Calculated properties

formula & space group & method & result \\
\hline
Ra$_{4}$Bi$_{2}$O & I4/mmm & HSE & E$_{f}$ -1.41 eV/atom \\
CsSnIO$_{6}$ & P312 & r2SCAN+rVV10 & cell volume per atom 18.1 Å³/atom \\
Cu$_{2}$Mn$_{2}$O$_{5}$ & C2/m & r²SCAN & cell volume per atom 13.4 Å³/atom \\
Ba$_{2}$Co$_{2}$O$_{5}$ & C2 & r2SCAN+U & maximum magnetic moment on an individual atom 2.65 μB; volume magnetization μ$_{0M}$ 0.00 T; FM stabilisation energy against the most favourable competing order -174 meV per magnetic atom \\